First-principles data

With rSCAN, we obtain for a two-dimensional (2D) nanosheet of MoSSe (P$\bar{3}$m1) (1 layer thick) (remark: doubtful) an ionization potential of 5.5 eV.
With r2SCAN, we obtain for a (11$\bar{2}$0) slab of GeMgN$_2$ (R3m) (slab thickness = 8.0 Å) an ionization potential of 5.1 eV.
With PBE, we obtain for a two-dimensional (2D) nanosheet of HfSTe (in-plane strain ε$_{xx}$ = ε$_{yy}$ = +2%) an ionization potential of 4.8 eV.
With HSE06, we obtain for a (110) slab of beta-HgS (slab thickness = 16.6 Å) an ionization potential of 6.1 eV. Experimentally, HgS (phase not stated) has an ionisation energy of 5.9 eV (photoelectric threshold).
With HSE06@PBE, we obtain for a (110) slab of AlO$_4$Ta (I4$_1$md) (slab thickness = 6.9 Å) an ionization potential of 9.2 eV.
Calculations on a sheet of PbO (Pmn21) (1 layer) with HSE06@PBE yield an ionization potential of 5.4 eV.
Calculations on a (11$\bar{2}$0) slab of ordered CdSe$_{0.5}$Te$_{0.5}$ (P3m1) (slab thickness = 4.4 Å) with HSE06@PBE yield an ionization potential of 6.2 eV.
Calculations on a (11$\bar{2}$0) slab of As$_4$CdIn$_4$S (R3m) (slab thickness = 8.7 Å) with r2SCAN+D3(BJ) yield an ionization potential of 5.3 eV.
Calculations on a (001) slab of ordered SrHf$_{0.5}$Zr$_{0.5}$O$_3$ (P2$_1$/c) (slab thickness = 5.9 Å) with HSE06@PBE yield an ionization potential of 6.2 eV.
Calculations on a sheet of CdPb3O4 (P4mm) (1 layer) with PBE+D3(BJ) (remark: doubtful) yield an ionization potential of 4.0 eV.
Calculations on a (11$\bar{2}$0) slab of ordered InAs$_{0.5}$Sb$_{0.5}$ (R3m) (slab thickness = 4.5 Å) with PBE+D3(BJ) yield an ionization potential of 4.8 eV.
Calculations on a (100) film of YPO4 (about 10 Å thick, with S for the outermost O) with LDA yield an ionization potential of 5.4 eV.
Calculations on a (100) slab of NaPZn (P4/nmm) (slab thickness = 8.0 Å) with PBE+D3 yield an ionization potential of 3.4 eV.
Calculations on the (010) surface of Pb3Sn2S5 (C2/m) (11.7 Å film) with r2SCAN yield an ionization potential of 4.5 eV.
With LDA, we obtain for a (001)-oriented slab of PbTe (ca. 10 Å thick) an ionization potential of 4.7 eV.
With PBE, we obtain for a two-dimensional (2D) nanosheet of PtS$_2$Se$_2$Sn (C2/m) (2-layer stack) an ionization potential of 5.3 eV.